{"compound": "FeBa3SbO7", "space_group": "I4mm, no. 107", "method": "r²SCAN linear response", "spin-wave bandwidth (linear response) [meV]": 75, "paramagnetic Curie temperature θp from linear-response theory [K]": -625, "magnon velocity vm calculated by the linear-response method [km s⁻¹]": 32.7}
{"compound": "FeCoF6", "space_group": "P2/m, no. 10", "method": "r²SCAN linear response", "spin-wave bandwidth (linear response) [meV]": 113, "paramagnetic Curie temperature θp from linear-response theory [K]": -671, "magnon velocity vm calculated by the linear-response method [km s⁻¹]": 33.2, "mean-field T_N from linear-response exchange constants [K]": 781}